Computed values

Calculations on the reaction Ru(C2H5)Cp(CO)2* → Ru(C2H4)Cp(CO)2* + H* on Ru(0001) with RPBE//rev-vdW-DF2 yield an activation energy (Ea) relative to the adsorbed reactant state of 0.98 eV and a TS energy vs. gas-phase reactant of 0.64 eV.
With r2SCAN+rVV10//rev-vdW-DF2, we obtain for the reaction CNC(CH3)(O)NC* → CH3C(O)NC* + CN* on Rh(111) (remark: the same calculation in rev-vdW-DF2 missed its lab check; the slab's lower magnetic state isn't used) an activation energy (Ea) relative to the adsorbed reactant state of 0.05 eV.
With r2SCAN+rVV10//rev-vdW-DF2, we obtain for Ir(111): cyclo[CCCH2CH2CCHCH2CH]* → cyclo[CCCH2CHCCHCH2CH]* + H* (remark: the same calculation in rev-vdW-DF2 missed its lab check) an activation energy (Ea) relative to the adsorbed reactant state of 0.69 eV.
Calculations on the reaction MoO(PhEt)* → MoO* + PhEt* on Mo(111) (PhEt: ethylbenzene) with rev-vdW-DF2 (remark: this method missed its lab check) yield an activation energy (Ea) relative to the adsorbed reactant state of 0.79 eV.
Calculations on bond scission in SiI2* yielding SiI* + I* on TiSi2(111) (Strukturbericht C54, Si-terminated, 17.6 preadsorbed Si* per nm²) (slab area 1.36 × 10⁻¹⁴ cm² per cell) with optB88-vdW//rev-vdW-DF2 (remark: the same calculation in rev-vdW-DF2 missed its lab check on clean surfaces' barriers; the surface itself rearranges; the layer rearranges into a lower form than its reference; the layer has a lower arrangement that the search missed; the search may have missed a lower arrangement of the layer) yield an activation energy (Ea) relative to the adsorbed reactant state of 0.65 eV and a reverse reaction barrier with respect to separately adsorbed products of 1.25 eV.
Calculations on the surface reaction CH3CH2CHC_ads → CH3CHCHC_ads + H_ads on NiSi(111), Ni/Si termination with r2SCAN+rVV10//rev-vdW-DF2 (remark: the same calculation in rev-vdW-DF2 missed its lab check) yield an activation energy (Ea) relative to the adsorbed reactant state of 1.27 eV.
With r2SCAN+rVV10//rev-vdW-DF2, we obtain for the dissociation of adsorbed CH3CH(CH3)NC(CH2)NCH(CH3)CH3 into adsorbed CH3CH(CH3)NCCH2 and CH3CH(CH3)N on the Si-terminated NiSi2(111) surface (remark: the same calculation in rev-vdW-DF2 missed its lab check) an activation energy (Ea) relative to the adsorbed reactant state of 1.06 eV.
Calculations on the reaction AlH(CH3)2Cl* → Al(CH3)2Cl* + H* on Al-terminated γ-TiAl(110) with optB88-vdW//rev-vdW-DF2 (remark: the same calculation in rev-vdW-DF2 missed its lab check; a bond is so stretched that an adsorbate may be little more than its pieces; the saddle has no imaginary mode on a rigid slab) yield an activation energy (Ea) relative to the adsorbed reactant state of 0.00 eV.
Calculations on the reaction Ti(CH3CH(CH3)O)2* → Ti(CH3CH(CH3)O)(CH3C(CH3)O)* + H* on N/Ti-terminated TiN(100) with r2SCAN+rVV10//rev-vdW-DF2 (remark: the same calculation in rev-vdW-DF2 missed its lab check; the barrier may be too low, as DFT didn't follow the whole path; the top lies below the separated reactants or products) yield an activation energy (Ea) relative to the adsorbed reactant state of 0.79 eV.